Calculations on a pair made of a monovacancy and a hydrogen interstitial defect in Si (charge 0, spin 1/2, about Cs symmetry, nucleus: Si with 4 Si at 2.36 Å, 5.9 Å from the atom with the most spin, mean of 2 alike) with HSE06 hybrid DFT yield a net spin on the atom (in its Voronoi cell) of 0.016 electrons, a net s spin on the atom (in its PAW sphere) of 0.001 electrons and a net p spin on the atom (in its PAW sphere) of 0.006 electrons.